Computed values

At the DFT-LDA level, HfZrN (Cmmm) (at p = 8 GPa) shows a density of states at the Fermi level of 0.483 states/eV per atom.

At the DFT (PBE) level, MoZr2CN2 (P3m1) (at p = 6 GPa) shows a density of states at the Fermi level of 0.430 states/eV per atom.

According to vdW-DF-cx, Ba2TiNbO6 (P4/mmm) (-1% uniaxial deformation along [100]) has a density of states at the Fermi level of 0.197 states/eV per atom, a ΔE vs. the undeformed cell of 1.202 meV atom⁻¹ and a uniaxial stress σ (positive in tension) of -2.954 GPa.

According to DFT (PBE), HfTa3N4 (P4/mmm) (using the HfZr3N4 cell parameters) has a density of states at the Fermi level of 0.455 states/eV per atom.

According to DFT (PBE), WMn (Cmmm) ([100]–[001] shear strain: +1.12%) has a density of states at the Fermi level of 0.824 states/eV per atom, a ⟨vF⟩ of 4.542 10⁵ m/s, a spin polarization around the Fermi energy of 38.61 %, a largest on-site spin moment of 1.568 μB, a ΔE vs. the undeformed cell of 0.670 meV atom⁻¹ and a shear stress σs of 1.373 GPa.

At the DFT (PBEsol) level, Ta2NbN3 (P-62m) shows a density of states at the Fermi level of 0.124 states/eV per atom.

At the DFT (PBEsol) level, B1 CdTe shows a density of states at the Fermi level of 0.501 states/eV per atom, a ⟨vF⟩ of 5.479 10⁵ m/s, a Voigt–Reuss–Hill shear modulus of 21.94 GPa, a VRH Young's modulus of 58.24 GPa, an elastic tensor component C11 of 101.9 GPa and an elastic tensor component C12 of 33.29 GPa. Measurements on CdTe (F-43m) find a shear modulus of 14.2 GPa. Measurements on CdTe (zincblende, F-43m) find a Young's modulus of 37 GPa.

At the PBE+D3(BJ) level, BaSnO2Se (P4/mmm) (using the BaSnO2S cell parameters) shows a density of states at the Fermi level of 0.125 states/eV per atom.

According to DFT (PBE), VSi (Fm-3m) has a density of states at the Fermi level of 0.956 states/eV per atom and a ⟨vF⟩ of 3.738 10⁵ m/s.

According to DFT (r2SCAN), Co5Ga3Al2 (R-3m) has a density of states at the Fermi level of 0.457 states/eV per atom.

According to DFT (PBEsol), HfIr2 (Fd-3m) (using the HfCo2 cell parameters) has a density of states at the Fermi level of 0.664 states/eV per atom.

At the DFT (r2SCAN) level, Ta6BSi2 (P-62m) shows a density of states at the Fermi level of 0.891 states/eV per atom.

According to DFT-LDA, LiAuSb (F-43m) (+3% uniaxial deformation along [110]) has a density of states at the Fermi level of 0.400 states/eV per atom, a ⟨vF⟩ of 8.207 10⁵ m/s, a ΔE vs. the undeformed cell of 1.974 meV atom⁻¹ and a uniaxial stress σ (positive in tension) of 1.167 GPa.

According to r²SCAN+rVV10, MoReS4 (P-6m2) has a density of states at the Fermi level of 0.869 states/eV per atom.

According to LAK, IrRh3 (P-6m2) has a density of states at the Fermi level of 1.237 states/eV per atom.

At the DFT (PBE) level, Co2Fe3 (C2/m) shows a density of states at the Fermi level of 0.741 states/eV per atom, a spin polarization around the Fermi energy of -60.89 % and a largest on-site spin moment of 2.580 μB.

According to PBE+D3(BJ), SnMoSe2S2 (P3m1) has a density of states at the Fermi level of 0.256 states/eV per atom.

At the DFT (r2SCAN) level, SbBPAs (R3m) (on the lattice of TlBPAs) shows a density of states at the Fermi level of 0.366 states/eV per atom and a ⟨vF⟩ of 5.932 10⁵ m/s.

According to DFT (PBE), Li2PdIn (F-43m) (-2% uniaxial deformation along [111]) has a density of states at the Fermi level of 0.377 states/eV per atom, a ⟨vF⟩ of 8.736 10⁵ m/s, a ΔE vs. the undeformed cell of 1.988 meV atom⁻¹ and a uniaxial stress σ (positive in tension) of -1.956 GPa.

According to DFT (PBEsol), rock salt VC (Fm-3m) has a density of states at the Fermi level of 0.527 states/eV per atom and a ⟨vF⟩ of 4.920 10⁵ m/s.

At the DFT-LDA level, CrReO6 (P4/mmm) (at p = 2.5 GPa) shows a density of states at the Fermi level of 0.312 states/eV per atom.

According to WC+SOC, theta-TaN (+1.2% isotropic strain within the (0001) plane) has a density of states at the Fermi level of 0.023 states/eV per atom.

At the DFT (r2SCAN) level, Nb2S5 (P2/m) shows a density of states at the Fermi level of 0.670 states/eV per atom.

According to DFT-LDA, NbN (P6_3mc) has a density of states at the Fermi level of 0.293 states/eV per atom and a ⟨vF⟩ of 3.146 10⁵ m/s.